Calculated properties

Calculations on the reaction C2H5S* → C2H5* + S* at a full inhibitor layer of ethanethiol (bound by EtSH → C2H5S* + ½ H2; 5.9 per nm²) on Mo(110) (clean surface) (1.54 nm² supercell) with transition-state theory on optB88-vdW//r2SCAN+rVV10 (remark: r2SCAN+rVV10 missed its lab check on layers' densities and losses; the products may lie far above their lowest places) yield a base-10 logarithm of the reverse rate coefficient in s⁻¹ at 250 °C of 9.2.

Calculations on the reaction [C4H9S]* + MoO2Cl2 → Cl* + [C4H9S]MoO2Cl at a full inhibitor layer of butanethiol (bound by BuSH + OH* → C4H9S* + H2O; 4.1 per nm²), less one molecule per cell, on amorphous WO3 with 4.1 OH per nm² (a model of tungsten's native oxide) (1.46 nm² cell, gas at 10 Pa) with transition-state theory on r2SCAN+rVV10 (remark: not checked against measurements; from a constrained structure, not a true saddle; in the adsorbed product the ligand only bridges to the surface; one patch of a glass that a learned potential made; other bonds change too; with estimated vibrations) yield a base-10 logarithm of the reverse rate coefficient in s⁻¹ at 400 °C of 10.4.